DFT results

Crystal  System  Method  Remark  Transition level above valence band of In0.5Ga0.5As (+2/0) [eV]
O vacancy near the interface of Al₂O₃ on cation-terminated In₀.₅Ga₀.₅As(001)  5.8 Å into the amorphous Al2O3 from interface 2, the lower cation-terminated (001) face of In0.5Ga0.5As against Al2O3, at a site bonded to 3 Al  r2SCAN  one site in one model; one charge is only metastable; a nearby site is lower; a lower state of another sort isn't counted; not converged with the cell's size; a lower structure may be missing; the same calculation in HSE06 missed its lab check  0.24